Calculated properties

Crystal  Symmetry  Functional  Result
Ge$_{2}$SnN$_{4}$  R3m, #160  PET-MAD-S 1.6 (machine-learned potential)  elastic tensor component C$_{44}$ 118.6 GPa; VRH Poisson's ratio 0.247; Vickers hardness predicted by an empirical model 19.48 GPa; isotropic aggregate V$_{P}$ 7.463 km s⁻¹; transverse sound velocity v$_{t}$ of the polycrystalline aggregate 4.328 km s⁻¹; Debye temperature from elastic wave velocities 642.6 K
yttrium gold selenide YAuSe$_{2}$  R$\bar{3}$m, #166  GGA-PBEsol  compression modulus 50 GPa
titanium tin sulfide Ti$_{2}$Sn$_{3}$S$_{10}$  P$\bar{3}$m1, #164  vdW-DF3-opt1  V/N 21 Å³/atom
Cs$_{2}$MnF$_{2}$Cl$_{4}$  I4/mmm, #139  r²SCAN+SOC  magnetization M 0.3 μB per atom
Hf$_{2}$V$_{3}$Mn intermetallic  R$\bar{3}$m, #166  AM05  D(E) averaged from about 0.2 eV below to about 0.2 eV above E$_{F}$ 1.229 states/eV per atom
Ta2Pd3RhAl2  I4mm  SCAN+rVV10  V/N 15 Å³/atom
Ni$_{2}$GaAl intermetallic  P6$_{3}$/mmc, #194  DFT-LDA  D(E) averaged from about 0.2 eV below to about 0.2 eV above E$_{F}$ 0.443 states/eV per atom
Mg$_{3}$Y$_{2}$La intermetallic  P4/mmm, #123  PBEsol+SOC  D(E) averaged from about 0.2 eV below to about 0.2 eV above E$_{F}$ 1.182 states/eV per atom